With DFT (r2SCAN), we obtain for tetragonal AlWNbTa (space group P4mm) (superlattice with 3/3 periodicity) a density of 11.94 g/cm³, a mean distance to the nearest neighbour of 2.796 Å, a lattice constant a of 3.335 Å, a lattice constant c of 18.18 Å, a mean distance from Ta to its 14 nearest neighbours of 2.985 Å and a mean distance from Nb to its 14 nearest neighbours of 2.989 Å.
With GW (G₀W₀@HSE06), we obtain for Al2SeSBrCl (space group Pm) (2 + 2 superlattice) a median energy of the optical transitions of 9.716 eV.
Calculations on MoRuSi (space group Pnma) with DFT (LDA) yield a density of states within about 0.4 eV of the Fermi level of 0.844 states/eV per atom.
With DFT (r2SCAN), we obtain for orthorhombic AlFeCr2 (space group Immm) a lattice constant a of 2.841 Å, a lattice constant b of 3.895 Å, a lattice constant c of 8.191 Å, a density of 6.844 g/cm³, a mean distance to the nearest neighbour of 2.413 Å and a mean distance from Al to its 14 nearest neighbours of 2.616 Å.
With PBEsol+DMFT, we obtain for L21 AlFeCo2 a largest lasting moment of a d shell in the paramagnet of 2.543 μB and a largest instantaneous moment of a d shell of 2.761 μB.
With DFT (LDA), we obtain for tetragonal Cu3CoCd2Mg2 (space group P4/mmm) (superlattice with 2/2 periodicity) (remark: doubtful) a shear modulus (Hill average) of 34.84 GPa, a Young's modulus (Hill average) of 94.27 GPa, an elastic constant C11 of 192.7 GPa, an elastic constant C12 of 26.62 GPa, an elastic constant C13 of 99.01 GPa and an elastic constant C33 of 128.0 GPa.
Calculations on ScZr3P2 (space group I4mm) with DFT (r2SCAN) yield a density of 5.682 g/cm³, a mean distance to the nearest neighbour of 2.711 Å, a lattice constant a of 3.871 Å, a lattice constant c of 14.84 Å and a mean distance from Zr to its 5 nearest neighbours of 2.764 Å.
With DFT (r2SCAN), we obtain for LiCuAl2Se2S2 (space group C2) (1 + 1 superlattice) (remark: doubtful) a hole mass (harmonic mean over directions) of 1.334 m_e.